First-principles data

With HSE06+SOC, we obtain for the junction between In0.625Ga0.375As0.6875P0.3125 and InAsP (P fraction 0.5), coherently strained to (001)-oriented InP a conduction band discontinuity ΔEc (positive if higher in the second layer) of -0.00712 eV, a valence band discontinuity ΔEv (positive if higher in the first layer) of 0.0316 eV, a calculated band gap Eg of the first layer of 0.810 eV and a calculated band gap Eg of the second layer of 0.834 eV.
With HSE06+SOC, we obtain for the junction between CdTe and Zn0.125Mg0.875S0.0625Te0.9375, coherently strained to (001)-oriented CdTe a conduction band discontinuity ΔEc (positive if higher in the second layer) of 0.853 eV, a valence band discontinuity ΔEv (positive if higher in the first layer) of 0.513 eV, a calculated band gap Eg of the first layer of 1.27 eV and a calculated band gap Eg of the second layer of 2.63 eV.